Calculated properties

## Cs$_{3}$BrCl$_{2}$ (Cmcm)
AM05 results
remark: doubtful: it includes the strain energy of another functional's geometry
formation energy: -1.89 eV/atom

## InB$_{3}$N$_{3}$P (R3m)
RPA@r2SCAN results
formation energy: -0.18 eV/atom

## Cd3SSeTe (P3m1, no. 156)
LDA results
remark: doubtful: it includes the strain energy of another functional's geometry
formation energy: -0.41 eV/atom

## CaAuSi (P4/nmm)
MACE-MPA-0 (machine-learned potential) results
formation energy: -0.50 eV/atom

## MgHg$_{4}$Se$_{2}$Te$_{3}$ (R3m)
MACE-MPA-0 (machine-learned potential) results
formation energy: -0.33 eV/atom

## RhRuLaP2 (I-4m2, no. 119)
HSE06 results
formation energy: -1.29 eV/atom

## IrPdSi$_{2}$ (Pmn2$_{1}$)
mBEEF results
remark: doubtful: it includes the strain energy of another functional's geometry
formation energy: -0.64 eV/atom

## ordered Ba$_{5}$In$_{0.5}$Ga$_{0.5}$ (I4/mmm)
r2SCAN+SOC results
formation energy: -0.14 eV/atom

## Sc$_{3}$Al$_{2}$AgSe$_{8}$ (R3m)
r2SCAN results
formation energy: -1.40 eV/atom

## Hf$_{2}$CSb (R$\bar{3}$m)
PBEsol results
formation energy: -0.75 eV/atom

## HgGe2Sn2Te5 (Imm2)
PET-OMAD-S (machine-learned potential) results
formation energy: -0.17 eV/atom

## Mg$_{2}$PI (R3m)
PBEsol results
formation energy: -0.78 eV/atom